Q: What does rev-vdW-DF2//r2SCAN+rVV10 give for a neutral Sn atom on Si's site in clean Si(001)-2×1 with +1.5% in-plane biaxial strain (2.44 nm² simulation cell) (remark: r2SCAN+rVV10 missed its lab check)?
A: The segregation energy from layer 9 to the surface layer, negative if favorable is -1.00 eV, the energy change on moving the atom from the ninth to the second layer is -0.33 eV, the ΔE(9→3) between dimer rows, negative when favorable is -0.34 eV, the energy change on moving the atom from the ninth to the fourth layer, between dimer rows is -0.24 eV, the layer-9-to-layer-4 segregation energy, beneath-dimer-row position, negative values favour segregation is 0.12 eV and the segregation energy from layer 9 to layer 6, negative if favorable is -0.02 eV.

Q: What does rev-vdW-DF2//r2SCAN+rVV10 give for a neutral C atom on Si's site in clean Si(001)-2×1, strained by −1.5% in its plane (computational cell spanning 2.29 nm^2) (remark: r2SCAN+rVV10 missed its lab check)?
A: The segregation energy from the ninth atomic layer to the top atomic layer (negative if favourable) is -0.52 eV, the segregation energy from the ninth atomic layer to the second atomic layer (negative if favourable) is -0.29 eV, the segregation energy from the ninth atomic layer to the third atomic layer (between the dimer rows) (negative if favourable) is 0.32 eV, the segregation energy from the ninth atomic layer to the third atomic layer (under a dimer row) (negative if favourable) is -0.64 eV, the segregation energy from the ninth atomic layer to the fourth atomic layer (between the dimer rows) (negative if favourable) is 0.24 eV and the segregation energy from the ninth atomic layer to the fourth atomic layer (under a dimer row) (negative if favourable) is -0.59 eV.